- amorphous SiCN:H with a hydrogen content of 39 at.% (simulation cell Si36N22C28H54), reaction Si-H + CH3OH → Si-OCH3 + H2 of one molecule with one Si-H bond, at one 1.49 Å bond picked for a low product, with the attacked Si bonded to 1 H, 1 N and 2 C, and the leaving H to 1 Si: r²SCAN on r²SCAN+rVV10 geometries (remark: not checked against measurements; the glass is a bond-switching model) energy of the pre-reaction complex relative to the gas-phase molecule and the bare glass -0.29 eV
- organosilicate glass (SiCOH) with CH3/Si = 2/3 (Si27C18O45H54 model), reaction Si-O + HBr → Si-Br + H-O of one molecule with one Si-O bond, for one representative 1.62 Å Si–O bond, attacked Si coordinated by 3 O and 1 C, leaving O by 2 Si, Si–O–Si angle 150°: r²SCAN+rVV10 (remark: not checked against measurements; the glass is a bond-switching model) energy of the pre-reaction complex relative to the gas-phase molecule and the bare glass -0.26 eV